{"compound": "pristine Rh(111)", "system": "Br atom (bonded to 3 Rh of the surface; one of 2 alike) of reacted Br2 (split into 2 × Br (on Rh)), coverage 1.01 per nm²", "method": "RPBE ΔSCF on r2SCAN+rVV10 geometries", "remark": "not checked against measurements; other products may be lower", "ΔBE(Br 3d5/2) relative to Br-bonded Br in Br2 gas, after adding the adsorbate-free surface work function Φ [eV]": -3.28}
{"compound": "O(2×1)/Mo(110) with threefold-hollow adsorption at θ_O = 0.5", "system": "Br atom (bonded to Hf) of intact adsorbed HfBr4, coverage 0.89 per nm²", "method": "RPBE ΔSCF on r2SCAN+rVV10 geometries", "remark": "not checked against measurements; partly dissociated, with a bond stretched by over 18%", "Br 3d5/2 binding energy shift relative to Br bonded to Hf in gas-phase HfBr4 (work function of the adsorbate-free surface added) [eV]": -2.10}